Computed values

| compound | space group | case | theory | remark | adsorption energy of CO by HSE06 [eV] |
|---|---|---|---|---|---|
| Sn3S4 | C2/m | (001) surface | the study of adsorption in HSE06 (starting from r2SCAN+rVV10's structures) | - | -0.10 |
| Tl2SiS3 (0 1 0) surface | #2 | - | the study of adsorption in HSE06 (starting from r2SCAN+rVV10's structures) | - | -0.03 |
| Ga2GeSe | I-42d | (110) surface | the study of adsorption in HSE06 (starting from r2SCAN+rVV10's structures) | - | -0.18 |
| NaErP2S6 (0001) surface | #163 | slab: large | the study of adsorption in HSE06 (starting from r2SCAN+rVV10's structures) | - | 0.01 |
| AlSb2Te2Br4 (1 0 1) surface | #2 | - | the study of adsorption in HSE06 (starting from r2SCAN+rVV10's structures) | - | -0.13 |
| AgHC2O2 | P21/c | (101) surface, slab: large | the study of adsorption in HSE06 (starting from r2SCAN+rVV10's structures) | - | -0.49 |
| HgGeS (1 0 2) surface | #11 | - | the study of adsorption in HSE06 (starting from r2SCAN's structures) | - | 0.00 |
| BaGa2As2 (1 2 1) surface | #14 | - | the study of adsorption in HSE06 (starting from r2SCAN's structures) | - | -0.21 |
| ZrGeSi (0 2 1) surface | #63 | - | the study of adsorption in HSE06 (starting from r2SCAN's structures) | - | -0.901 |
| LiTeBr4 (1 1 1) surface | #66 | - | the study of adsorption in HSE06 (starting from r2SCAN+rVV10's structures) | - | -0.16 |
| TlBaAg2Te4 | I4mm | (001) surface | the study of adsorption in HSE06 (starting from r2SCAN's structures) | on one of two sides that nearly tie | -0.01 |
| cubic zirconium monoboride (1 1 0) surface | - | - | the study of adsorption in HSE06 (starting from r2SCAN's structures) | - | -2.563 |
| Ca2CuZn2P3 (11-20) surface | #194 | slab: large | the study of adsorption in HSE06 (starting from r2SCAN's structures) | - | -0.76 |
| MgGa2Te4 (1 0 0) surface | #82 | - | the study of adsorption in HSE06 (starting from r2SCAN+rVV10's structures) | - | -0.42 |
| AgIn3As2S2 (1 1 4) surface | #115 | - | the study of adsorption in HSE06 (starting from r2SCAN+rVV10's structures) | - | -0.21 |
| Nb6RhPd (1 1 1) surface | #200 | - | the study of adsorption in HSE06 (starting from r2SCAN's structures) | - | -3.056 |
| Zn4TeSe3 (11-20) surface | #160 | - | the study of adsorption in HSE06 (starting from r2SCAN+rVV10's structures) | - | -0.21 |
| Hg2GeSiP4 (1 1 0) surface | #82 | - | the study of adsorption in HSE06 (starting from r2SCAN's structures) | - | -0.06 |
| RbGaTe2 (1 1 0) surface | #140 | - | the study of adsorption in HSE06 (starting from r2SCAN's structures) | - | -0.14 |
| scheelite-type silver pertechnetate (2 1 3) surface | - | - | the study of adsorption in HSE06 (starting from r2SCAN's structures) | - | -0.36 |
| Ti5ZnSb2 | I4/mcm | (100) surface | the study of adsorption in HSE06 (starting from r2SCAN's structures) | - | -3.743 |
| Ag2HgGeS4 | Pc | (010) surface | the study of adsorption in HSE06 (starting from r2SCAN's structures) | - | -0.16 |
| BiTeSe (2 0 -1) surface | #12 | - | the study of adsorption in HSE06 (starting from r2SCAN's structures) | - | -0.09 |
| dicesium manganese tetrachloride (0 0 1) surface | #139 | - | the study of adsorption in HSE06 (starting from r2SCAN's structures) | - | -0.06 |
| La3BeInS7 (21-30) surface | #173 | - | the study of adsorption in HSE06 (starting from r2SCAN's structures) | - | -0.33 |
| Ge4Se9 (0 1 0) surface | #29 | - | the study of adsorption in HSE06 (starting from r2SCAN+rVV10's structures) | - | -0.18 |
| Ag2HgSiSeS3 (0 1 0) surface | #8 | - | the study of adsorption in HSE06 (starting from r2SCAN's structures) | - | -0.28 |
| chalcopyrite magnesium silicon diphosphide (1 1 0) surface | - | - | the study of adsorption in HSE06 (starting from r2SCAN's structures) | - | -0.46 |
| BaPt2SnSb (1 0 0) surface | #11 | - | the study of adsorption in HSE06 (starting from r2SCAN's structures) | - | -1.133 |
| PtCuZn2 (1 0 0) surface | #59 | - | the study of adsorption in HSE06 (starting from r2SCAN's structures) | - | -1.09 |
| NiV9O15 (0 1 -2) surface | #2 | - | the study of adsorption in HSE06 (starting from r2SCAN+rVV10's structures) | - | -0.75 |
| Ge3Te4 | R-3m | (01-111) surface | the study of adsorption in HSE06 (starting from r2SCAN+rVV10's structures) | - | 0.00 |